First-principles data

Calculations on those unreacted N-H bonds that were held in place (12 per cell) around the step N-H* + HfBr4 → N-HfBr3* + HBr on β-Si₃N₄(0001) with 6.0 NH₂/nm² and 6.0 NH/nm² (slab model with a cell area of 1.5 nm²) with finite-field PBEsol (remark: not checked against measurements; each bond is taken as a local mode) yield a summed infrared intensity of their stretches (before the step, field normal to the surface) of 143 km/mol. Calculations on those unreacted O-H bonds that were held in place (2 per cell) around the step Hf-O-H* + AlMe3 → Hf-O-AlMe2* + CH4 (earlier: HfCl4 binds at O-H and loses Cl as HCl, then H2O replaces the grafted group's Cl with OH, releasing HCl (three times)) on α-cristobalite SiO₂(101) surface with 4.9 single silanol groups per nm² (slab model with a cell area of 1.6 nm²) with finite-field PBEsol (remark: not checked against measurements; the product may have lower forms; each bond is taken as a local mode) yield a summed infrared intensity of their stretches (after the step, field normal to the surface) of 17 km/mol.